Simulation summary

We ran VASP (PBEsol) on Si grown at 1200 °C and doped with Ga to 10^20.55 cm⁻³ (remark: in holes, at the solubility limit) and found that its log10 of the maximum achievable doping in cm⁻³ is 20.35.